| formula | case | method | remark | activation barrier relative to the adsorbed state [eV] |
|---|---|---|---|---|
| non-crystalline SiO<sub>2</sub> with 4.1 surface OH groups per square nanometer | reaction O-H* + RuCpEt(CO)2 → O-RuEt(CO)2* + CpH (RuCpEt(CO)2 = dicarbonyl(cyclopentadienyl)(ethyl)ruthenium), A = 1.45 nm² per cell | r²SCAN+rVV10 | this method missed its lab check on barriers; one patch of a glass that a learned potential made; the adsorbed and transition states count from slightly different forms of the surface; the reference surface relaxed to a lower form; the slab has a lower form | 1.57 |